| crystal | space group | system | functional | remark | result |
|---|---|---|---|---|---|
| boron nitride | F-43m | B_N defect, charge -2, atom: B with 4 B at 1.58 Å, part of the defect | PBEsol ΔSCF on r2SCAN geometries | such values missed their lab check, which had only other elements | ΔBE(B 1s) vs. defect-free bulk -9.61 eV |
| hafnon (hafnium silicate) | - | Vac_Hf defect, q = 0 | r2SCAN | - | mean QTAIM charge q(Hf) of 2 atoms 3.6 Å from the centre of the defect 2.72 e; mean QTAIM charge q(Si) of 2 atoms 3.6 Å from the centre of the defect 3.18 e; Q_Hf (Bader, single atom at r = 3.7 Å from the defect centre) 2.71 e |